Calculated properties

Task: estimate the r²SCAN+rVV10 result for the W(110)/wz-AlN(0001)/W(110) heterostructure under short-circuit conditions (8 cation planes thick, bcc W strained to fit the film, abrupt single-domain model, polarized from bottom to top, with one N vacancy in the layer of cation plane 5 from the bottom, one per 42 Å², neutral cell) (remark: not checked against measurements).
Answer: uncorrected vacancy formation energy referenced to N$_{2}$ at 0 K 5.98 eV, number of electrons donated by the defect to the bottom electrode's own atoms (Bader analysis) 0.24 and number of electrons donated by the defect to the top electrode's own atoms (Bader analysis) 0.12

Q: What does r²SCAN+rVV10 give for ferroelectric orthorhombic (Pca2_1) Hf$_{0.5}$Zr$_{0.5}$O$_{2}$(001) sandwiched between CoAl(110) electrodes under short-circuit conditions (8 cation planes thick, ordered alloy, CsCl-type CoAl strained to fit the film, abrupt single-domain model, polarization counted from cubic fluorite, polarized from bottom to top, with one O vacancy in the outermost layer at the bottom interface, one per 79 Å², neutral cell) (remark: not checked against measurements; the electrode is strained by up to 6.9%)?
A: The uncorrected vacancy formation energy referenced to O$_{2}$ at 0 K is 4.17 eV, the number of electrons donated by the defect to the bottom electrode's own atoms (Bader analysis) is 1.17 and the number of electrons donated by the defect to the top electrode's own atoms (Bader analysis) is -0.02.

Q: What does RPBE on r²SCAN+rVV10 geometries give for the Mo(110)/wz-Al$_{0.67}$Sc$_{0.33}$N(0001)/Mo(110) heterostructure under short-circuit conditions (8 cation planes thick, ordered alloy with zigzag chains of the rarer cation, bcc Mo strained to fit the film, abrupt single-domain model, polarized from bottom to top, with one N vacancy in the layer of cation plane 6 from the bottom, one per 83 Å², neutral cell) (remark: not checked against measurements)?
A: The uncorrected vacancy formation energy referenced to N$_{2}$ at 0 K is 3.62 eV.

Task: estimate the PBEsol with a finer k-mesh on r²SCAN+rVV10 geometries result for the Al(111)/wz-AlN(0001)/Al(111) heterostructure under short-circuit conditions (8 cation planes thick, fcc Al strained to fit the film, abrupt single-domain model, polarized from bottom to top, with one N vacancy in the layer of cation plane 7 from the bottom, one per 58 Å², neutral cell) (remark: not checked against measurements; an electrode reconstructed).
Answer: uncorrected vacancy formation energy referenced to N$_{2}$ at 0 K 4.88 eV